1. Fr2NaScBr2Cl4 in I4/mmm, same cell size and shape as Fr2AgScBr2Cl4: DFT-r2SCAN lowest q = 0 optical phonon frequency ν_opt (minus sign if imaginary) 30.48 cm^-1, mean high-frequency relative permittivity 2.997, mean long-wavelength refractive index 1.731, Δn (n_e − n_o) 0.018
2. α-PtO2 in P-3m1: rev-vdW-DF2 lowest q = 0 optical phonon frequency ν_opt (minus sign if imaginary) 496.4 cm^-1, directionally averaged lattice thermal conductivity κ_L at 300 K 253.8 W m⁻¹ K⁻¹, phonon thermal conductivity κ_ph in the plane normal to c at 300 K 378.4 W m⁻¹ K⁻¹, c-axis lattice thermal conductivity at 300 K 4.615 W m⁻¹ K⁻¹, κ_l,avg (300 K, no isotope scattering) 270.6 W m⁻¹ K⁻¹
3. calcium magnesium dioxide in P3121: r2SCAN+D3(BJ)-ATM cell volume per atom 14 Å³ per atom
4. SnHgS2 in P3m1, +0.5% [11-20] uniaxial strain: DFT-HSE06 a-axis lattice constant 3.657 Å, density 5.204 g/cm3, mean nearest-neighbor separation 2.834 Å, shortest Sn–neighbor distance in the first coordination shell 2.559 Å, largest Sn–ligand distance in the first coordination shell 2.568 Å, mean ε_trans -0.118 %
5. K2SnBrI3 in Immm: DFT-r2SCAN direction-averaged hole mass m_h (harmonic mean) 0.129 m_0
6. NaRhSSe in R3m: DFT-r2SCAN direction-averaged hole mass m_h (harmonic mean) 1.524 m_0
7. body-centered cubic elemental potassium: DFT-PBEsol calculated bandgap 0.0 eV [experiment: band gap 0 eV (bcc, a metal, no gap)]
8. γ-CuI in F-43m, at 1 GPa: PET-OMAD-S (machine-learned potential) B_0 54 GPa [experiment: CuI (F-43m) at ambient pressure: bulk modulus 35.5 GPa]